First-principles data

Ti-Rh-Cu-Sn compound TiRhCuSn (F$\bar{4}$3m, #216) / PBEsol+DMFT / largest long-lived d-shell local moment in the paramagnetic state 0.099 Bohr magnetons / largest instantaneous d-shell moment m$_{inst}$ 1.614 Bohr magnetons / mass enhancement factor 1.150
MoSi$_2$ (molybdenum silicide) (P4/mmm, #123), at the lattice parameters of FeSi$_2$ / PBEsol+DMFT / largest long-lived d-shell local moment in the paramagnetic state 0.125 Bohr magnetons / largest instantaneous d-shell moment m$_{inst}$ 1.651 Bohr magnetons / mass enhancement factor 1.092
MgLi$_2$TiSe$_4$ (magnesium lithium titanium selenide) (I$\bar{4}$, #82) / PBEsol+DMFT / largest long-lived d-shell local moment in the paramagnetic state 0.040 Bohr magnetons / largest instantaneous d-shell moment m$_{inst}$ 1.467 Bohr magnetons
WZr$_4$TiN$_6$ (tungsten zirconium titanium nitride) (P4mm, #99) / PBEsol+DMFT / largest long-lived d-shell local moment in the paramagnetic state 0.095 Bohr magnetons / largest instantaneous d-shell moment m$_{inst}$ 1.424 Bohr magnetons / mass enhancement factor 1.044
Sr2IrRhIn4 (Amm2) / PBEsol+DMFT / largest long-lived d-shell local moment in the paramagnetic state 0.044 Bohr magnetons / largest instantaneous d-shell moment m$_{inst}$ 1.075 Bohr magnetons / mass enhancement factor 1.018
Ta2NbIr (Fm-3m) / PBEsol+DMFT / largest long-lived d-shell local moment in the paramagnetic state 0.022 Bohr magnetons / largest instantaneous d-shell moment m$_{inst}$ 1.670 Bohr magnetons / mass enhancement factor 1.018
Zr$_4$RuAlC$_2$ (zirconium ruthenium aluminum carbide) (P$\bar{6}$m2, #187) / PBEsol+DMFT / largest long-lived d-shell local moment in the paramagnetic state 0.170 Bohr magnetons / largest instantaneous d-shell moment m$_{inst}$ 1.498 Bohr magnetons / mass enhancement factor 1.081
K$_2$Li$_2$TiSe$_4$ (potassium lithium titanium selenide) (C222, #21), at the lattice parameters of K$_2$Li$_2$TiTe$_4$ / PBEsol+DMFT / largest long-lived d-shell local moment in the paramagnetic state 0.060 Bohr magnetons / largest instantaneous d-shell moment m$_{inst}$ 1.500 Bohr magnetons
Zr$_3$TiBi$_2$Sb$_2$ (zirconium titanium bismuth antimonide) (P3m1, #156) / PBEsol+DMFT / largest long-lived d-shell local moment in the paramagnetic state 0.230 Bohr magnetons / largest instantaneous d-shell moment m$_{inst}$ 1.700 Bohr magnetons / mass enhancement factor 1.120
Ti2VAu (P4/mmm) / PBEsol+DMFT / largest long-lived d-shell local moment in the paramagnetic state 0.491 Bohr magnetons / largest instantaneous d-shell moment m$_{inst}$ 1.971 Bohr magnetons / mass enhancement factor 1.304
Fe$_3$Rh$_4$Ge (iron rhodium germanide) (P4/mmm, #123), P = 8 GPa / PBEsol+DMFT / largest long-lived d-shell local moment in the paramagnetic state 2.848 Bohr magnetons / largest instantaneous d-shell moment m$_{inst}$ 3.003 Bohr magnetons
Hf2Nb2CN3 (Pmmm) / PBEsol+DMFT / largest long-lived d-shell local moment in the paramagnetic state 0.087 Bohr magnetons / largest instantaneous d-shell moment m$_{inst}$ 1.633 Bohr magnetons / mass enhancement factor 1.074
Mo-Co-Pt compound MoCoPt$_2$ (Cmcm, #63) / PBEsol+DMFT / largest long-lived d-shell local moment in the paramagnetic state 0.668 Bohr magnetons / largest instantaneous d-shell moment m$_{inst}$ 1.812 Bohr magnetons / mass enhancement factor 1.603
Sc-Co-Ni compound Sc$_5$Co$_4$Ni (P4/mmm, #123), uniaxial ε_[100] = +2.4%, ε$_⊥$ = 0 / PBEsol+DMFT / largest long-lived d-shell local moment in the paramagnetic state 0.330 Bohr magnetons / largest instantaneous d-shell moment m$_{inst}$ 1.449 Bohr magnetons / mass enhancement factor 1.592
ZnNbF$_6$ (zinc niobium fluoride) (P312, #149), P = 5 GPa / PBEsol+DMFT / largest long-lived d-shell local moment in the paramagnetic state 0.930 Bohr magnetons / largest instantaneous d-shell moment m$_{inst}$ 1.330 Bohr magnetons
D019 Fe3Sn (P63/mmc) / PBEsol+DMFT / largest long-lived d-shell local moment in the paramagnetic state 1.880 Bohr magnetons / largest instantaneous d-shell moment m$_{inst}$ 2.380 Bohr magnetons / mass enhancement factor 5.059
Ti$_2$SiN (R$\bar{3}$m, #166) / PBEsol+DMFT / largest long-lived d-shell local moment in the paramagnetic state 0.145 Bohr magnetons / largest instantaneous d-shell moment m$_{inst}$ 1.557 Bohr magnetons / mass enhancement factor 1.181
NaLaRuH$_6$ (sodium lanthanum ruthenium hydride) (F$\bar{4}$3m, #216) / PBEsol+DMFT / largest long-lived d-shell local moment in the paramagnetic state 0.000 Bohr magnetons / largest instantaneous d-shell moment m$_{inst}$ 1.287 Bohr magnetons
Pt-Rh compound Pt$_3$Rh (P$\bar{6}$m2, #187), at the lattice parameters of Pt$_3$Au / PBEsol+DMFT / largest long-lived d-shell local moment in the paramagnetic state 0.342 Bohr magnetons / largest instantaneous d-shell moment m$_{inst}$ 1.358 Bohr magnetons / mass enhancement factor 1.151
NiCu$_2$SiS$_4$ (I$\bar{4}$2m, #121) / PBEsol+DMFT (remark: not the ground state) / largest long-lived d-shell local moment in the paramagnetic state 0.648 Bohr magnetons / largest instantaneous d-shell moment m$_{inst}$ 1.047 Bohr magnetons / mass enhancement factor 1.627
Ti-Ir-Bi compound TiIrBi (F$\bar{4}$3m, #216) / PBEsol+DMFT / largest long-lived d-shell local moment in the paramagnetic state 0.000 Bohr magnetons / largest instantaneous d-shell moment m$_{inst}$ 1.576 Bohr magnetons
Ni-In compound NiIn (P6/mmm, #191), at the lattice parameters of CuIn / PBEsol+DMFT / largest long-lived d-shell local moment in the paramagnetic state 0.075 Bohr magnetons / largest instantaneous d-shell moment m$_{inst}$ 0.996 Bohr magnetons / mass enhancement factor 1.369
V-Zn compound VZn$_3$ (P6$_3$/mmc, #194) / PBEsol+DMFT / largest long-lived d-shell local moment in the paramagnetic state 2.056 Bohr magnetons / largest instantaneous d-shell moment m$_{inst}$ 2.809 Bohr magnetons
Mo-W-Pt compound MoWPt$_{10}$ (C2/m, #12) / PBEsol+DMFT / largest long-lived d-shell local moment in the paramagnetic state 0.305 Bohr magnetons / largest instantaneous d-shell moment m$_{inst}$ 1.821 Bohr magnetons / mass enhancement factor 1.046
Mo-Al compound MoAl$_5$ (R$\bar{3}$c, #167) / PBEsol+DMFT / largest long-lived d-shell local moment in the paramagnetic state 0.097 Bohr magnetons / largest instantaneous d-shell moment m$_{inst}$ 1.727 Bohr magnetons / mass enhancement factor 1.052
HfZrMoN$_3$ (hafnium zirconium molybdenum nitride) (P$\bar{6}$m2, #187) / PBEsol+DMFT / largest long-lived d-shell local moment in the paramagnetic state 0.167 Bohr magnetons / largest instantaneous d-shell moment m$_{inst}$ 1.686 Bohr magnetons / mass enhancement factor 1.075
B2 FeSi, (111)-plane biaxial strain: -2% / PBEsol+DMFT / largest long-lived d-shell local moment in the paramagnetic state 0.093 Bohr magnetons / largest instantaneous d-shell moment m$_{inst}$ 1.540 Bohr magnetons / mass enhancement factor 1.286
Ti-Al compound TiAl (Fd$\bar{3}$m, #227) / PBEsol+DMFT / largest long-lived d-shell local moment in the paramagnetic state 0.621 Bohr magnetons / largest instantaneous d-shell moment m$_{inst}$ 1.769 Bohr magnetons / mass enhancement factor 1.561
monoclinic NiP$_2$ / PBEsol+DMFT / largest long-lived d-shell local moment in the paramagnetic state 0.019 Bohr magnetons / largest instantaneous d-shell moment m$_{inst}$ 0.951 Bohr magnetons
Ti-Sn compound TiSn (P6/mmm, #191) / PBEsol+DMFT / largest long-lived d-shell local moment in the paramagnetic state 0.449 Bohr magnetons / largest instantaneous d-shell moment m$_{inst}$ 1.693 Bohr magnetons / mass enhancement factor 1.532
LaAuNiZn (R3m) / PBEsol+DMFT / largest long-lived d-shell local moment in the paramagnetic state 0.056 Bohr magnetons / largest instantaneous d-shell moment m$_{inst}$ 0.952 Bohr magnetons / mass enhancement factor 1.123
NbRhGe (niobium rhodium germanide) (F$\bar{4}$3m, #216), +0.5% axial strain in the [110] direction / PBEsol+DMFT / largest long-lived d-shell local moment in the paramagnetic state 0.000 Bohr magnetons / largest instantaneous d-shell moment m$_{inst}$ 1.709 Bohr magnetons